Computed values

compound	system	theory	remark	⁶⁹Ga isotropic HFC constant [MHz]	principal value of A(⁶⁹Ga) with the smallest magnitude [MHz]	⁶⁹Ga hyperfine coupling Ayy (intermediate-magnitude principal value) [MHz]	principal ⁶⁹Ga hyperfine coupling constant of largest magnitude [MHz]
amorphous Ga-Zn oxide (Ga:Zn = 1:1)	Ga atom (neighbours O at 1.84, 1.84, 1.85 and 1.95 Å; H at 1.96 Å; nearest metal Zn at 2.84 Å; 1.96 Å from the defect) at an O vacancy with one H 2.5 Å away (charge 0; as H on metal; the missing O was bonded to 1 Ga and 2 Zn; the metals nearest to the vacant site are Ga at 1.6 Å, Zn at 1.7 Å, Zn at 2.3 Å, Ga at 3.2 Å and Ga at 3.4 Å)	HSE06 on r2SCAN geometries	not checked against measurements; a learned potential made the glass; this method's Ga and In couplings were 30 to 70% too small in two measured radicals; the isotropic part lacks core polarization; this form is never the stable one in HSE06	-19.6	-15.3	-21.5	-22.2